Simulation summary

compound & case & method & remark & quadrupole coupling C_Q of ¹⁷O [MHz] \\
\hline
a-InGaZnO$_{4}$ at a low density of 5.24 g/cm³ & O atom (bonded to 3 Ga and 1 Zn at 1.84 to 2.27 Å), pristine, quenched model 6 & LAK on r2SCAN geometries & such values missed their lab check; a learned potential made the glass & -2.40 \\